monoclinic Sb2AsS2 (C2/m), free holes
functional: r2SCAN + SOC
remark: The undoped crystal's own electrons and holes change the coefficient by 10 μV/K or more up to 10¹⁸ per cm³ at 600 K and up to 10¹⁹ at 900 K, and the second set's often at heavier doping and lower temperature too. Those values, of which some even have their sign reversed, hang on the gap, and on giving electrons and holes the same relaxation time. r2SCAN usually makes a gap too narrow. HSE06 gives these bands a gap of 0.59 eV
max. power factor/τ (T = 300 K): 2.7 ×10¹⁰ W/(m K² s)
max. power factor/τ (T = 600 K): 7.5 ×10¹⁰ W/(m K² s)
max. power factor/τ (T = 900 K): 14 ×10¹⁰ W/(m K² s)

CuScTe2 (R3m), electrons
functional: HSE06 + SOC
max. power factor/τ (T = 300 K): 17 ×10¹⁰ W/(m K² s)
max. power factor/τ (T = 600 K): 45 ×10¹⁰ W/(m K² s)
max. power factor/τ (T = 900 K): 76 ×10¹⁰ W/(m K² s)